DFT (r2SCAN) run on Hg2Ge2P3Sb (space group C2, No. 5) (remark: doubtful) finished: mean distance from the Hg site to its 4 nearest neighbours = 2.621 Å